Zn<sub>2</sub>GeO<sub>4</sub> [R-3, no. 148]; B3LYP; E<sub>f</sub> -1.76 eV atom⁻¹
α-alane (AlH<sub>3</sub>); MS2; E<sub>f</sub> -0.14 eV atom⁻¹; vs expt.: formation enthalpy = -11.4 kJ/mol (hexagonal, 298 K)
Nd<sub>3</sub>Ga<sub>3</sub>Ge<sub>2</sub>O<sub>10</sub>S<sub>3</sub> [P-62c, no. 190]; rVV10; E<sub>f</sub> -2.23 eV atom⁻¹
PbBiO<sub>2</sub>Cl [Cmcm, no. 63]; revPBE+D3; E<sub>f</sub> -1.32 eV atom⁻¹